First-principles data

Formula; Symmetry; Method; Result
Ti2NiPtGe2; P-4m2; DFT-PBEsol; "G_VRH 75.68 GPa; polycrystalline Young's modulus (Hill) 196.6 GPa; enthalpy of mixing ΔH_mix from the F-43m end members TiPtGe and TiNiGe 19.86 meV/atom; Poisson's ratio (Voigt–Reuss–Hill average) 0.299; speed of sound (longitudinal, polycrystalline) 5.544 km/s; S-wave velocity of the polycrystalline material 2.971 km/s"
CaBiO3; R-3, no. 148; PBEsol+D3; "G_VRH 51.80 GPa; polycrystalline Young's modulus (Hill) 134.9 GPa; elastic modulus C11 205.1 GPa; elastic modulus C12 98.75 GPa; elastic modulus C13 74.14 GPa; elastic modulus C33 144.2 GPa"
Sc5SiS5; C2/m; MACE-MPA-0 (machine-learned potential); "G_VRH 52.19 GPa; polycrystalline Young's modulus (Hill) 126.1 GPa; ω_max(Γ) of the simulation cell 352.8 cm^-1; Poisson's ratio (Voigt–Reuss–Hill average) 0.208; speed of sound (longitudinal, polycrystalline) 6.690 km/s; S-wave velocity of the polycrystalline material 4.061 km/s"
AgTlS2; I-42d, no. 122; DFT-r2SCAN; "G_VRH 13.05 GPa; polycrystalline Young's modulus (Hill) 36.24 GPa; elastic modulus C11 63.27 GPa; elastic modulus C12 49.64 GPa; elastic modulus C13 49.19 GPa; elastic modulus C33 63.46 GPa"